[r2SCAN+rVV10] C28H26Cl6N4Pt in P-1: minimum nitrogen–hydrogen bond distance d_min = 1.02 Å, minimum hydrogen–carbon bond distance d_min = 1.08 Å, minimum nitrogen–carbon bond distance d_min = 1.32 Å, distance between nearest carbon atoms = 1.36 Å, minimum platinum–chlorine bond distance d_min = 2.33 Å
[r2SCAN] monoclinic AgS₂O₆F₂ in P2₁/c: valence band effective density of states Nv at 300 K = 1.1e+20 cm⁻³, E(VB) − E(VB−1) in the spin channel of the valence-band maximum = 0.05 eV, absolute energy difference between the majority- and minority-spin VBMs = 0.29 eV
[r2SCAN] tetragonal YIrGe in P4/nmm: density of states at the Fermi level with spin-orbit coupling = 0.38 per eV per atom
[r2SCAN] monoclinic Fe₂C₂N₃H₃F₅ in C2/c: plasma frequency ωp = 0.62 eV, square root of the mean-square Fermi velocity = 1.05 ×10⁵ m/s, product of resistivity and mean free path = 143 ×10⁻¹⁶ Ω m², minimum unscreened plasma frequency = 0.03 eV, largest principal plasma frequency = 0.84 eV, electrical resistivity times electron mean free path (ρ·λ) for transport along the best axis = 78.2 ×10⁻¹⁶ Ω m²
[HSE06] tetragonal Ti₂FePdBi₂ in I-42d: calculated band gap = 0.0 eV
[r2SCAN] tetragonal CaGa₂Al₄ in P4₂/mnm: minimum gallium–aluminum bond distance d_min = 2.58 Å, minimum calcium–gallium bond distance d_min = 3.15 Å
[r2SCAN] tetragonal LaCu₂SnSb in P4/nmm: density of states at the Fermi level = 0.10 per eV per atom
[r2SCAN] hexagonal Lu₃Mn₃Ga₂Si in P-62m: N_5d(EF) of Lu in states/(eV·Lu atom) = 0.47, N_4f(EF) of Lu in states/(eV·Lu atom) = 0.002, N_3d(EF) of Mn in states/(eV·Mn atom) = 0.45, N_4s(EF) of Ga in states/(eV·Ga atom) = 0.010, N_4p(EF) of Ga in states/(eV·Ga atom) = 0.25, N_3p(EF) of Si in states/(eV·Si atom) = 0.17